DFT results

Within rev-vdW-DF2, the band of the antisymmetric N-H stretch of hydrogen-bonded NH2 bonded to Hf and Si (one mode per cell) at the reacting site before the step N-HfCl3* + NH3 → N-HfCl2(NH2)* + HCl (earlier: HfCl4 binds at N-H and loses Cl as HCl) on β-Si3N4(0001) with 6.0 NH2 and 6.0 NH per nm² (1.5 nm² cell) is found to have a mean length of the stretching bonds of 1.029 Å.
The etch step (*Si)3Si• + NF3(g) → (*Si)3SiF + NF2(g) (the dangling bond taking F from NF3) on slab of Si(111) whose top-layer atoms are each capped with one H (simulation box with 1.15 nm² in-plane area) was studied in r2SCAN+rVV10, where its Si-F distance at the transition state (a bond that the reaction forms) equals 2.58 Å, its F-N distance at the transition state (a bond that the reaction breaks) equals 1.54 Å and its lower bound on the transition state's imaginary frequency equals 429 cm-1.
Within r2SCAN + transition-state theory, an O vacancy in amorphous In-Ga oxide (In:Ga = 1:1) (180-atom sample no. 2) (remark: a learned potential made the glass; not checked against measurements; corrected for the glass's own relaxation) is found to have a log10 of the defect's diffusivity in cm²/s (charge +2, at 100 °C) of -18.3, a log10 of the defect's diffusivity in cm²/s (charge +2, at 200 °C) of -14.9, a log10 of the defect's diffusivity in cm²/s (charge +2, at 300 °C) of -12.6 and a log10 of the defect's diffusivity in cm²/s (charge +2, at 400 °C) of -11.1.
Intact adsorbed AlMe2(OiPr) on (0001) surface of α-quartz (SiO2) with 9.7 geminal silanol groups per nm² (adsorbed at a surface density of 0.70 × 10¹⁴ per cm²) was studied in r2SCAN on r2SCAN+rVV10 geometries, where its shift of the vacuum level by the adsorbate (relative to the adsorbate-free surface) equals 0.00 eV.
Within ωB97M-V//ωB97X-D3(BJ), the gas-phase dissociative ionization e⁻ + PH2(NEtMe) → PH(NEtMe) + H⁺ + 2 e⁻ (remark: not checked against measurements) is found to have a thermochemical threshold energy at 0 K of 16.59 eV.
Within RPBE ΔSCF on r2SCAN+rVV10 geometries, a C atom (in C2H5; bonded to 2 H and C, and to 2 Mo of the surface) of reacted ZnEt2 (split into C2H5Zn (on Mo) and C2H5 (on Mo)) on Mo(110) with one threefold-site O atom per two top-layer Mo atoms (2×1 periodicity) (adsorbed at a surface density of 0.89 × 10¹⁴ per cm²) (remark: its lab check passed, but had no case like this; other products may be lower) is found to have a core-level C 1s binding energy (from the Fermi level, calibrated to one measured line) of 283.55 eV.
The reaction HfCp(NMe2)3 → C11H22HfN3* + H* (by C-H scission; HfCp(NMe2)3 = (cyclopentadienyl)tris(dimethylamido)hafnium) at a full inhibitor layer of ethanol (bound by EtOH → C2H5O* + ½ H2; 6.7 per nm²) on pristine W(110) (1.48 nm² supercell, gas pressure 10 Pa) was studied in transition-state theory on r2SCAN+rVV10 (remark: not checked against measurements; a product has no bond to the surface, and might desorb; an unconfirmed saddle; with estimated vibrations), where its log10 of the reverse rate constant in s⁻¹ (250 °C) equals -1.4.
the wet-etch step in which HF in water breaks the Ge-O bond of Ge(OH)3-OSiH3 (cluster model of the oxide formed on SiGe) (microsolvated by 3 extra waters, 1 mol/L etchant, associative route) was studied in LC-ωPBE-D3(BJ)/SMD//B3LYP-D4 (remark: this method missed its lab check), where its Gibbs energy of the reactant complex relative to the separated reactants (25 °C) equals 24.3 kJ/mol, its Gibbs energy of the first transition state relative to the separated reactants (Ge-F forms and 2 H transfers, 25 °C) equals 38.1 kJ/mol, its Gibbs energy of the first intermediate relative to the separated reactants (adduct, 25 °C) equals 24.6 kJ/mol, its Gibbs energy of the second intermediate relative to the separated reactants (adduct, 25 °C) equals 26.6 kJ/mol, its Gibbs energy of the third transition state relative to the separated reactants (Ge-O breaks, 25 °C) equals 33.6 kJ/mol and its Gibbs energy of the product complex relative to the separated reactants (25 °C) equals 26.6 kJ/mol.